Calculated properties

formula  space group  system  theory  result
Hf₄ZnGaO₂  P-6m2, #187  -  PBEsol  E_f -1.29 eV per atom
KTaAs₂  I-42d, #122  -0.8% biaxial strain in the (001) plane  DD-r2SCANH  calculated band gap Eg 1.04 eV